DFT results

DFT (PBEsol) predicts that CaGaAlSi (space group P-3m1) has a bulk modulus of 58 GPa.